| compound | system | theory | remark | ΔEB(C 1s) relative to the mean EB inside the 4H-SiC without the defect [eV] | C 1s core-level shift in the initial-state approximation, relative to the average for atoms inside the 4H-SiC in the absence of the defect [eV] | C 1s binding energy shift due to final-state effects, relative to the average inside the 4H-SiC with the defect absent [eV] |
|---|---|---|---|---|---|---|
| 4H-SiC(11-20) with an overlayer of SiO2 | C atom (bonded to 1 H at 1.09 Å and 3 Si at 1.79 to 1.84 Å; bonded to the added H; 1.0 Å into the 4H-SiC from the interface) at N on C's site with added H (charge 0; 2.1 Å into the 4H-SiC from the interface) in a stack | PBEsol ΔSCF on HSE06 geometries | atoms' shifts narrowly missed their lab check; one small model of the interface | -0.30 | -0.82 | 0.52 |